DFT results

Task: estimate the PBE0-D3(BJ)//ωB97X-D3(BJ) result for gaseous ZnClBr (name: bromochlorozinc) (remark: not checked against measurements).
Answer: adiabatic ionization energy 10.81 eV, E(neutral) − E(anion) with both at the neutral equilibrium geometry 0.39 eV, adiabatic electron affinity (AEA) 1.20 eV and E(neutral) − E(anion) at the anion's equilibrium geometry 2.39 eV

Q: What does ωB97M-V//ωB97X-D3(BJ) give for gaseous SiF3OSiF2 (remark: not checked against measurements)?
A: The AIE (cation rearranges) is 8.19 eV.

Task: estimate the PBE0-D3(BJ)//ωB97X-D3(BJ) result for gaseous Ir(NH2)2 (name: diamidoiridium) (remark: not checked against measurements; a ground state's spin is unsure).
Answer: adiabatic ionization energy 7.90 eV

Q: What does r2SCAN-D4//ωB97X-D3(BJ) give for gaseous BMeI (name: iodo(methyl)boron)?
A: The adiabatic ionization energy is 6.62 eV.

Task: estimate the ωB97M-V//ωB97X-D3(BJ) result for gaseous CF2CBr (remark: not checked against measurements; a ground state's spin is unsure).
Answer: adiabatic ionization energy 9.14 eV

Q: What does ωB97M-V//ωB97X-D3(BJ) give for gaseous GeCl(NMe2)2 (name: chlorobis(dimethylamido)germanium) (remark: not checked against measurements)?
A: The adiabatic ionization energy is 6.44 eV, the E(neutral) − E(anion) with both at the neutral equilibrium geometry is 1.65 eV, the adiabatic electron affinity (AEA) is 2.49 eV and the E(neutral) − E(anion) at the anion's equilibrium geometry is 2.90 eV.

Task: estimate the PBE0-D3(BJ)//ωB97X-D3(BJ) result for gaseous ZnI2 (name: zinc diiodide) (remark: not checked against measurements).
Answer: adiabatic ionization energy 9.44 eV and adiabatic electron affinity (AEA) 1.38 eV

Q: What does ωB97M-V//ωB97X-D3(BJ) give for gaseous V(NEtMe)3 (name: tris(ethylmethylamido)vanadium) (remark: not checked against measurements)?
A: The AIE (cation rearranges) is 5.83 eV, the adiabatic electron affinity (AEA) is 0.72 eV and the E(neutral) − E(anion) at the anion's equilibrium geometry is 1.17 eV.

Task: estimate the ωB97M-V//ωB97X-D3(BJ) result for gaseous [ZnF2]2 (name: zinc difluoride dimer) (remark: not checked against measurements).
Answer: AIE (cation rearranges) 12.69 eV, E(neutral) − E(anion) with both at the neutral equilibrium geometry 0.77 eV, AEA (anion rearranges) 1.92 eV and vertical detachment energy of the isomerized anion 3.61 eV

Task: estimate the CCSD(T)//ωB97X-D3(BJ) result for gaseous GaF2Cl (name: chlorodifluorogallium) (remark: not checked against measurements).
Answer: adiabatic ionization energy 12.26 eV, E(neutral) − E(anion) with both at the neutral equilibrium geometry 0.55 eV, adiabatic electron affinity (AEA) 1.79 eV and E(neutral) − E(anion) at the anion's equilibrium geometry 3.21 eV

Q: What does ωB97M-V//ωB97X-D3(BJ) give for gaseous Ta(NEt)Cl2 (name: dichloro(ethylimido)tantalum) (remark: not checked against measurements)?
A: The adiabatic ionization energy is 7.81 eV.

Q: What does ωB97M-V//ωB97X-D3(BJ) give for gaseous SnCl2(NMe2) (name: dichloro(dimethylamido)tin) (remark: not checked against measurements)?
A: The adiabatic ionization energy is 7.99 eV, the E(neutral) − E(anion) with both at the neutral equilibrium geometry is 2.54 eV, the adiabatic electron affinity (AEA) is 3.13 eV and the E(neutral) − E(anion) at the anion's equilibrium geometry is 3.77 eV.

Task: estimate the ωB97M-V//ωB97X-D3(BJ) result for gaseous AlMe(GeH3) (name: (germyl)(methyl)aluminium) (remark: not checked against measurements).
Answer: adiabatic ionization energy 6.09 eV

Q: What does B2GP-PLYP-D3(BJ)//ωB97X-D3(BJ) give for gaseous Al(vinyl)3 (name: trivinylaluminium) (remark: not checked against measurements)?
A: The adiabatic ionization energy is 8.92 eV, the adiabatic electron affinity (AEA) is 0.18 eV and the E(neutral) − E(anion) at the anion's equilibrium geometry is 0.80 eV.

Task: estimate the B2GP-PLYP-D3(BJ)//ωB97X-D3(BJ) result for gaseous Zn(OEt) (name: ethoxozinc) (remark: not checked against measurements; the ion is at best metastable).
Answer: adiabatic ionization energy 8.17 eV

Task: estimate the ωB97M-V//ωB97X-D3(BJ) result for gaseous RuCp(SiH3) (name: (cyclopentadienyl)(silyl)ruthenium) (remark: not checked against measurements).
Answer: AIE (cation rearranges) 6.42 eV